## amorphous SiO2 surface at a coverage of 4.1 OH per nm², intact adsorbed BuNH2, at a coverage of 0.69/nm²
r²SCAN on r²SCAN+rVV10 geometries results
remark: one small patch, and a learned potential made the glass; the surface is metastable, as it has a lower form
ΔE_vac relative to the adsorbate-free surface: -0.07 eV